rhenium (0001)/1L-MoSi2N4 junction
functional: r²SCAN+rVV10 with HSE06 band edges
remark: this method failed a lab check: a barrier's change between two contacts, against spectra
electron barrier: 0.313 eV
hole barrier: 2.06 eV

film of dicobalt silicide (100) on strontium metasilicate (11-1)
functional: r²SCAN+rVV10 with HSE06 band edges
remark: this method failed a lab check: a barrier's change between two metals on one substrate
electron barrier: 2.11 eV
hole barrier: 4.34 eV

Pbcn FeAl3Si2(001) on Pm-3m KMgF3(100)
functional: r²SCAN+rVV10 with HSE06 band edges
remark: this method failed a lab check: a barrier's change between two metals on one substrate
electron barrier: 2.90 eV
hole barrier: 6.90 eV

monolayer WSi2N4 on Ti(0001)
functional: r²SCAN+rVV10 with HSE06 band edges
remark: this method failed a lab check: a barrier's change between two contacts, against spectra
electron barrier: 0.777 eV
hole barrier: 1.92 eV

film of copper (111) on hexagonal molybdenum disulfide (0001)
functional: r²SCAN+rVV10 with HSE06 band edges
remark: this method failed a lab check: a barrier's change between two metals on one substrate
electron barrier: 0.449 eV
hole barrier: 0.997 eV

film of gold (110) on Sr2ZnN2 (110), fit 4
functional: r²SCAN+rVV10 with HSE06 band edges
remark: this method failed a lab check: a barrier's change between two metals on one substrate
electron barrier: 0.586 eV
hole barrier: 1.04 eV

film of tungsten mononitride (10-10) on magnesium heptaboride (010)
functional: r²SCAN+rVV10 with HSE06 band edges
remark: this method failed a lab check: a barrier's change between two metals on one substrate
electron barrier: 0.933 eV
hole barrier: 1.22 eV

film of HfSiS (001) on germanium (100)
functional: r²SCAN+rVV10 with HSE06 band edges
remark: this method failed a lab check: a barrier's change between two metals on one substrate
electron barrier: 0.619 eV
hole barrier: 0.0520 eV

platinum (001) coating on germanium dioxide (110) (rutile type)
functional: r²SCAN+rVV10 with HSE06 band edges
electron barrier: 1.02 eV

film of Pd2B (010) on La4Ti3O12 (01-12)
functional: r²SCAN+rVV10 with HSE06 band edges
remark: this method failed a lab check: a barrier's change between two metals on one substrate
electron barrier: 1.78 eV
hole barrier: 2.72 eV

film of gold (110) on scandium nitride (100), fit 2
functional: r²SCAN+rVV10 with HSE06 band edges
remark: this method failed a lab check: a barrier's change between two metals on one substrate
electron barrier: 0.0640 eV
hole barrier: 0.859 eV

amorphous HfO2 on GaN
functional: r²SCAN with hybrid band edges
remark: a learned potential made the glass; this method failed a lab check: barrier for electrons
electron barrier: 2.06 eV
measured: the interface of HfO2 with GaN: conduction band offset = 0.5 eV (in size)

nickel (111) coating on alumina (0001) (corundum type)
functional: r²SCAN+rVV10 with HSE06 band edges
electron barrier: 4.96 eV
measured: Ni on Al2O3 (amorphous): Schottky barrier for electrons = 3.5 eV (ALD film on (100) Si, not crystallized, internal photoemission)

P6/mmm TiB2(0001) on P63mc CdS(0001)A, fit 3
functional: r²SCAN+rVV10 with HSE06 band edges
remark: this method failed a lab check: a barrier's change between two metals on one substrate
electron barrier: -0.0470 eV
hole barrier: 2.24 eV

film of NbPd3 (112) on trigonal silica (10-10)
functional: r²SCAN+rVV10 with HSE06 band edges
remark: this method failed a lab check: a barrier's change between two metals on one substrate
electron barrier: 3.80 eV
hole barrier: 4.06 eV

film of platinum (100) on potassium chloride (100)
functional: r²SCAN+rVV10 with HSE06 band edges
remark: this method failed a lab check: a barrier's change between two metals on one substrate
electron barrier: 3.29 eV
hole barrier: 3.30 eV

film of lead (110) on arsenic triselenide (010)
functional: r²SCAN+rVV10 with HSE06 band edges
remark: this method failed a lab check: a barrier's change between two metals on one substrate
electron barrier: 0.697 eV
hole barrier: 1.27 eV

Fm-3m Ca(100) on P4/nmm ThOS(001)
functional: r²SCAN+rVV10 with HSE06 band edges
remark: this method failed a lab check: a barrier's change between two metals on one substrate
electron barrier: -0.497 eV
hole barrier: 2.34 eV

tantalum (110) coating on titanium dioxide (101) (rutile type)
functional: r²SCAN+rVV10 with HSE06 band edges
electron barrier: 0.416 eV

Fd-3m ZrW2(110) on C2/m Al2O3(100)
functional: r²SCAN+rVV10 with HSE06 band edges
remark: this method failed a lab check: a barrier's change between two metals on one substrate
electron barrier: 1.27 eV
hole barrier: 5.37 eV

palladium (111) coating on β-NaFeO2-type lithium gallate (010)
functional: r²SCAN+rVV10 with HSE06 band edges
electron barrier: 2.21 eV

indium (101) coating on zircon-type yttrium phosphate (100)
functional: r²SCAN+rVV10 with HSE06 band edges
electron barrier: 3.04 eV

film of copper (111) on boron arsenate (100)
functional: r²SCAN+rVV10 with HSE06 band edges
remark: this method failed a lab check: a barrier's change between two metals on one substrate
electron barrier: 1.57 eV
hole barrier: 5.18 eV

film of lanthanum dihydride (110) on magnesium aluminate (110)
functional: r²SCAN+rVV10 with HSE06 band edges
remark: this method failed a lab check: a barrier's change between two metals on one substrate
electron barrier: 2.00 eV
hole barrier: 5.27 eV